First-principles data

formula & space group & functional & result \\
\hline
Zr3SiN & Cmcm & r2SCAN+SOC & DOS within ~0.2 eV of EF 0.432 states/eV per atom \\
ZrIrCu & Cmcm & HSE03 & DOS within ~0.2 eV of EF 0.496 states/eV per atom \\
NaCl-type ThC & - & HSE & DOS within ~0.2 eV of EF 0.248 states/eV per atom; average vF 3.856 10⁵ m/s \\
ThPtAl & P-62m & GGA-PBEsol & DOS within ~0.2 eV of EF 0.463 states/eV per atom \\